## MAX-phase V2GeC
r²SCAN results
temperature coefficient of resistivity at room temperature: 0.45 % per K
ρ(77 K): 2.4 μΩ·cm
ρ_wire (8 nm, 300 K, best of three axes): 43 μΩ·cm
current-weighted MFP at room temperature: 4.6 nm
Drude relaxation time at room temperature: 9.6 fs
carrier thermal conductivity at room temperature according to the Wiedemann–Franz law: 25 W/(m K)

## SmIrIn2 (Cmcm)
r²SCAN results
temperature coefficient of resistivity at room temperature: 0.34 % per K
ρ(77 K): 7.3 μΩ·cm
ρ_wire (8 nm, 300 K, best of three axes): 43 μΩ·cm
current-weighted MFP at room temperature: 4.8 nm
Drude relaxation time at room temperature: 8.3 fs
carrier thermal conductivity at room temperature according to the Wiedemann–Franz law: 21 W/(m K)